{"formula": "(0001)-oriented CaMg3 surface", "sg": "P63/mmc, #194", "case": "10.6 Å film", "xc": "HSE", "remark": "doubtful: it includes the strain energy of another functional's geometry", "surface energy per unit area [J/m2]": 0.6}
{"formula": "(100)-oriented LaNb2Al4 surface", "sg": "I4/mmm, #139", "case": "14.0 Å film", "xc": "GGA-PBEsol", "surface energy per unit area [J/m2]": 1.7}
{"formula": "ZrMoSi", "sg": "Pnma", "case": "(001) surface, 4.1 Å film", "xc": "r²SCAN", "surface energy per unit area [J/m2]": 2.6}
{"formula": "(10-10)-oriented HfZr2 surface", "sg": "P6/mmm, #191", "case": "17.1 Å film", "xc": "HISS", "remark": "doubtful: it includes the strain energy of another functional's geometry", "surface energy per unit area [J/m2]": 2.3}